Compound & Case & Functional & Remark & Result \\
\hline
clean TiN(100) surface & reaction MoCl5 → MoCl4* + Cl* at a full inhibitor layer of butanal (bound by butanal → C4H7O* + ½ H2; 5.6 per nm²), simulation cell cross-section 1.78 nm² & rev-vdW-DF2//r2SCAN+rVV10 & not checked against measurements; from a constrained structure, not a true saddle; the adsorbed precursor is ionized, so this holds only at about one per cell; the inhibitors move aside, over an unknown barrier; the top may be a constrained point on the way into the layer & activation barrier relative to the adsorbed state 0.67 eV \\
amorphous SiO$_2$ slab with an areal density of 4.1 OH per nm² & etch step (*O)3Si(OH) + HCl(g) → (*O)2SiCl(OH) + *OH (HCl breaking the Si-O back bond), Si site, starting Si-O bonds (Å): 1.59, 1.61, 1.64, 1.65, cell 1.45 nm² & HSE06-D3(BJ)//r2SCAN+rVV10 & r2SCAN+rVV10 missed its lab check on barriers; one patch of a glass that a learned potential made; one site of one small amorphous model; the surface is metastable, as it has a lower form & E$_a$ from the adsorbed state 1.25 eV; relative energy of the transition state, with the separated reactants as zero 0.76 eV; backward reaction barrier 0.22 eV \\
fluorinated m-HfO$_2$($\bar{1}$11), F areal density 18.3 × 10¹⁴ cm⁻² & ligand transfer F* + SiCl4 → Cl* + SiFCl3, which hands Cl to a top Hf atom (originally bonded to 5 F and 3 O; already with 1 Cl in place of as many F), 1.31 nm^2 surface supercell & rev-vdW-DF2//r2SCAN+rVV10 & r2SCAN+rVV10 missed its lab check on barriers; a higher saddle may lie on the way; the starting surface has a lower form; the surface is metastable, as it has a lower form & E$_a$ from the adsorbed state 1.34 eV; relative energy of the transition state, with the separated reactants as zero 0.99 eV; barrier for the reverse step, starting from the adsorbed products 0.47 eV; overall barrier height with desorption, max(E$_j$ − E$_i$) for state j after state i 1.52 eV \\
clean germanium (001) 2×1 surface under an equibiaxial in-plane strain of +1.5% & reaction Si2H6(g) → SiH3* + SiH3* (dissociative adsorption; the two halves go to facing atoms of two dimer rows) at whichever two nearby dimer atoms give the lowest path (bare Ge and bare Ge), periodic surface cell, 2.64 nm² & rev-vdW-DF2//r2SCAN+rVV10 & r2SCAN+rVV10 missed its lab check on barriers; a lower path may exist & E$_a$ from the adsorbed state 0.98 eV; ΔE‡ measured from the infinitely separated reactants 0.54 eV; energetic span δE, max(E$_j$ − E$_i$) with state j after state i 0.98 eV \\
β-Si$_3$N$_4$(0001) bearing 6.0 NH$_2$ groups and 6.0 NH groups per nm² & reaction N-SiH2(NEt2)* + H → N-SiH2* + HNEt2 (ligand's removal by a hydrogen atom; following N-H* + SiH2(NEt2)2 → N-SiH2(NEt2)* + HNEt2; the grafted Si is bonded to one NH of the surface), periodic surface cell, 1.50 nm² & HSE06-D3(BJ)//r2SCAN+rVV10 with a ωB97M-V cluster correction & not checked against measurements; the saddle covers only part of the step & E$_a$ from the adsorbed state 0.52 eV; ΔE‡ measured from the infinitely separated reactants 0.59 eV \\
bare MgO(100) & etch step *Mg + *OH + HCl(g) → *Mg-Cl + H2O(g) (HCl turning OH into H2O; once the site has reacted with 1 HCl), 1.41 nm² cell & HSE06-D3(BJ)//r2SCAN+rVV10 & not checked against measurements & E$_a$ (from the adsorbed state) 1.04 eV; transition-state energy minus the sum of the isolated reactant energies 0.27 eV; overall barrier height (greatest energy of any state above any preceding one, desorption steps included) 1.19 eV \\
amorphous hydrogenated silicon with 10 at.% hydrogen content (simulated as H$_{12}$Si$_{108}$) & reaction Si-Si + NH3 → Si-NH2 + H-Si of one molecule with one Si-Si bond, at the bond with the lowest-energy activated complex found & r2SCAN+rVV10 & barely checked against measurements; a learned potential made the glass; probably about 0.2 eV too low, to judge by coupled cluster on molecules; includes the molecule's move from another atom, where it may react more easily & barrier to reaction from the molecule's energetically most favourable state beside the bond 1.89 eV \\
Si(100)-(2×1), with one H on each dimer atom & reaction HfI4 → HfI3* + I* (opening one of the surface's Si-Si bonds), 1.18 nm² cell & rev-vdW-DF2//r2SCAN+rVV10 & r2SCAN+rVV10 missed its lab check on barriers; a lower path may exist & activation barrier relative to the adsorbed state 2.19 eV; transition-state level, with the zero of energy at the separated reactants 1.72 eV \\
clean Si(001)-(2×1) apart from the reaction site & reaction BH2* → BH* + H* (decomposition of an adsorbed fragment; the group's H moves to a surface Si atom that is three or more bonds from its site, and its B atom bonds to a surface Ge atom that is bonded to its site) at the two atoms of one dimer (Ge-BH2 and Ge-H), periodic surface cell, 2.36 nm² & rev-vdW-DF2//r2SCAN+rVV10 & r2SCAN+rVV10 missed its lab check on barriers; a state with two lone dangling bonds may have a lower, spin-polarized form; the surface rearranged as it relaxed & barrier height 1.45 eV; backward reaction barrier 1.02 eV \\
H-covered 4H-SiC(0001) surface with steps one bilayer high & reaction CH3(g) + H* → CH4(g) (abstraction by a radical) at a surface C atom at a step's edge, periodic surface cell, 2.62 nm² & ωB97M-V//r2SCAN+rVV10 with a CCSD(T) cluster correction & r2SCAN+rVV10 missed its lab check on barriers & E$_a$ from the adsorbed state 0.59 eV; ΔE‡ measured from the infinitely separated reactants 0.42 eV; ΔE‡_rev (adsorbed products) 0.76 eV; overall kinetic barrier for reaction and desorption (largest cumulative climb between any state and a later one) 0.59 eV \\
Cu2O(100) with 5.6 bridging OH per nm² (a model of copper's native oxide) & reaction Ru(acac)2(CO)2 → Ru(acac)2(CO)* + CO (Ru(acac)2(CO)2 = bis(acetylacetonato)dicarbonylruthenium), 1.43 nm² cell & optB88-vdW//r2SCAN+rVV10 & r2SCAN+rVV10 missed its lab check on barriers & activation barrier relative to the adsorbed state 1.54 eV; transition-state level, with the zero of energy at the separated reactants 0.38 eV \\
bare Rh(111) surface & etch step CHF3(g) → CHF2 (on 1 Rh) + F (on 1 Rh) (CHF3 breaking its C-F bond), 0.99 nm^2 surface supercell & rev-vdW-DF2//r2SCAN+rVV10 & not checked against measurements; a lower path may exist; its electronic state is in doubt; r2SCAN+rVV10's magnetism here may be an artefact & E$_a$ from the adsorbed state 1.87 eV; relative energy of the transition state, with the separated reactants as zero 1.71 eV; backward reaction barrier 1.82 eV; highest overall barrier between any state and a later state on the energy profile 1.87 eV \\
Mo(110) with 0.9 F/nm² on the terrace & etch step *MoOF + *F → MoOF2(g) (the Mo is an adatom, and takes F from the terrace), 1.12 nm^2 surface supercell & rev-vdW-DF2//r2SCAN+rVV10 & not checked against measurements & activation energy barrier 0.81 eV; barrier for the reverse step, starting from the adsorbed products 0.34 eV \\
pristine monoclinic WO$_3$(001) & etch step HF(g) → F (on 1 W) + H (on 1 O) (HF splitting its H-F bond, starting over W and O), 1.08 nm^2 surface supercell & r2SCAN+rVV10 & not checked against measurements & E$_a$ from the adsorbed state 0.61 eV; relative energy of the transition state, with the separated reactants as zero -0.24 eV; backward reaction barrier 0.32 eV \\
bare W(110) surface & reaction C4H9* + H2 → C4H10 + H* at a full inhibitor layer of butanethiol (bound by BuSH → C4H9* + S* + ½ H2; 2.7 per nm²), simulation cell cross-section 1.48 nm² & optB88-vdW//r2SCAN+rVV10 & r2SCAN+rVV10 missed its lab check on layers' densities and losses; a higher saddle may lie on the way & activation barrier relative to the adsorbed state 0.18 eV; transition-state level, with the zero of energy at the separated reactants 0.07 eV; largest step barrier relative to a minimum on the path 1.06 eV \\
bare Ru(0001) surface & reaction Mo(NMe2)4 → Mo(NMe2)3* + NMe2* (Mo(NMe2)4 = tetrakis(dimethylamido)molybdenum), simulation cell cross-section 1.01 nm² & r2SCAN+rVV10 & this method missed its lab check on barriers; a structure isn't fully relaxed; crowded by its periodic images; the path was followed in a higher electronic state & activation barrier relative to the adsorbed state 0.33 eV; transition-state level, with the zero of energy at the separated reactants -4.07 eV \\
amorphous Si2N2O with 1.7 NH2, 3.4 OH and 3.4 NH per nm² & reaction SiCl4 → SiCl3* + Cl*, 1.18 nm² cell & ωB97M-V//r2SCAN+rVV10 & r2SCAN+rVV10 missed its lab check on barriers; its edge-sharing tetrahedra may be unusually reactive; one patch of a glass that a learned potential made; the slab has a lower form & activation barrier relative to the adsorbed state 0.74 eV; transition-state level, with the zero of energy at the separated reactants 0.25 eV \\
disordered RuO$_2$ on Ru(0001) with an OH density of 3.8 nm⁻² (ruthenium native-oxide model) & reaction TiCl4 → TiCl3* + Cl*, simulation cell cross-section 1.57 nm² & optB88-vdW//r2SCAN+rVV10 & r2SCAN+rVV10 missed its lab check on barriers; a lower path may exist; a structure isn't fully relaxed; its electronic state is in doubt; one patch of a glass that a learned potential made; the reference surface relaxed to a lower form & activation barrier relative to the adsorbed state 0.88 eV; transition-state level, with the zero of energy at the separated reactants -1.28 eV \\
GaN(0001), with OH on three in four of the top Ga atoms and H2O on the rest & reaction O-H* + SiMe3(NMe2) → O-SiMe3* + HNMe2 (first ligand exchange), periodic surface cell, 1.05 nm² & ωB97M-V//r2SCAN+rVV10 & r2SCAN+rVV10 missed its lab check on barriers; a lower path may exist; the polar slab has an unscreened field & E$_a$ from the adsorbed state 1.28 eV; ΔE‡ measured from the infinitely separated reactants 0.63 eV; ΔE‡_rev (adsorbed products) 1.60 eV; overall kinetic barrier for reaction and desorption (largest cumulative climb between any state and a later one) 1.28 eV \\
hydroxylated m-ZrO$_2$($\bar{1}$11) slab carrying 4.5 bridging OH per nm² & reaction butanal → butanal* (bound by its C and its O), simulation cell cross-section 1.33 nm² & r2SCAN+rVV10 & this method missed its lab check on barriers; includes a rearrangement of the surface & activation barrier relative to the adsorbed state 0.09 eV \\
SiBCN glass (H atomic fraction 8%, model stoichiometry Si$_{28}$B$_{24}$N$_{54}$C$_8$H$_{10}$) & reaction B-C + NH3 → B-NH2 + H-C of one molecule with one B-C bond, at the bond with the lowest-energy activated complex found & PBE0-D3(BJ) on r2SCAN+rVV10 geometries & barely checked against measurements; the glass is a bond-switching model; this glass's gap and easiest reactions may be those of defects; probably about 0.2 eV too low, to judge by coupled cluster on molecules & barrier to reaction from the molecule's energetically most favourable state beside the bond 1.05 eV \\
bare cubic TaN(100), distorted & reaction MoF6 → MoF5* + F*, simulation cell cross-section 1.54 nm² & optB88-vdW//r2SCAN+rVV10 & r2SCAN+rVV10 missed its lab check on barriers; a lower path may exist; a structure isn't fully relaxed; its electronic state is in doubt; the ideal slab's distortion is peculiar to this cell & activation barrier relative to the adsorbed state 0.11 eV; transition-state level, with the zero of energy at the separated reactants -5.00 eV \\
amorphous TiO$_2$ with 4.1 OH per 100 Å² of surface & reaction MoCp2H2 → MoH(C5H5)2* + H* (MoCp2H2 = bis(cyclopentadienyl)dihydridomolybdenum), simulation cell cross-section 1.46 nm² & HSE06-D3(BJ)//r2SCAN+rVV10 & r2SCAN+rVV10 missed its lab check on barriers; one patch of a glass that a learned potential made & activation barrier relative to the adsorbed state 2.02 eV; transition-state level, with the zero of energy at the separated reactants 0.43 eV \\
Al(111) with 8.2 H/nm² on the terrace & etch step *AlH2 + *H → AlH3(g) (the Al is an adatom, and takes H from the terrace), 1.10 nm^2 surface supercell & RPBE//r2SCAN+rVV10 & not checked against measurements; a higher saddle may lie on the way; other bonds change too & activation energy barrier -0.10 eV; barrier for the reverse step, starting from the adsorbed products 0.18 eV; overall barrier height with desorption, max(E$_j$ − E$_i$) for state j after state i 0.34 eV \\